| Crystal | Symmetry | Functional | Remark | Result |
|---|---|---|---|---|
| InSbS4 | P2/m, No. 10 | DFT-LDA | doubtful: the gap is so narrow that the bands may be inverted | hole mass (harmonic mean over directions) 0.743 m_e |
| HfPt2O6 (hafnium platinum oxide) | P-31m, No. 162 | GGA-PBEsol | doubtful | hole mass (harmonic mean over directions) 2.059 m_e |
| Li2Nb2Se3Te | P3m1 | DFT-LDA | - | hole mass (harmonic mean over directions) 0.678 m_e; shear modulus (Hill average) 49.32 GPa; Young's modulus (Hill average) 120.5 GPa; elastic constant C11 158.7 GPa; elastic constant C12 40.41 GPa |
| MgInAlSe4 (magnesium indium aluminum selenide) | I-4, No. 82 | MVS | doubtful | hole mass (harmonic mean over directions) 1.542 m_e |
| Cd4HgZnTe6 (cadmium mercury zinc telluride) | P3m1, No. 156 | TASK | - | hole mass (harmonic mean over directions) 0.257 m_e |
| K2GaH5 (potassium gallium hydride) | P4/mmm, No. 123 | r²SCAN | - | hole mass (harmonic mean over directions) 0.760 m_e |
| CuAsS2 | Pnma, No. 62 | r²SCAN+D3(BJ) | - | hole mass (harmonic mean over directions) 1.019 m_e |
| In3YSb2Te6 | Cm, No. 8 | r²SCAN | - | hole mass (harmonic mean over directions) 0.707 m_e; shear modulus (Hill average) 11.65 GPa; Young's modulus (Hill average) 29.18 GPa; highest zone-centre vibration of the computed cell 164.4 cm⁻¹; energy of mixing from InYTe2 and InSbTe2 in the R3m structure 5.465 meV/atom; Poisson's ratio (Hill average) 0.252 |
| Pb2Hg4Se3S3 | P1, No. 1 | DFT-LDA | - | hole mass (harmonic mean over directions) 0.903 m_e |
| HgMg3O4 (mercury magnesium oxide) | P-4m2, No. 115 | AM05 | - | hole mass (harmonic mean over directions) 1.161 m_e |
| Pb4CdS3Se2 | I4mm, No. 107 | r²SCAN+SOC | - | hole mass (harmonic mean over directions) 0.270 m_e |
| Na2TeCl4I2 | I4/m, No. 87 | LAK | doubtful | hole mass (harmonic mean over directions) 0.195 m_e |
| RbAg2CuS2 | I4/mmm | GGA-PBEsol | doubtful: the gap is so narrow that the bands may be inverted | hole mass (harmonic mean over directions) 0.765 m_e |
| Na3Li2InO4 (sodium lithium indium oxide) | C2, No. 5 | GGA-PBEsol | doubtful | hole mass (harmonic mean over directions) 1.657 m_e |
| Cd3Al2Se6 (cadmium aluminum selenide) | R3, No. 146 | v2-sregTM | - | hole mass (harmonic mean over directions) 0.739 m_e |
| ZnAlAsSe | R3m, No. 160 | MVS | - | hole mass (harmonic mean over directions) 0.336 m_e |